compound & symmetry & theory & volume [Å³ per atom] \\
\hline
CsH₂I & Pmmn & r²SCAN+rVV10 & 30.2 \\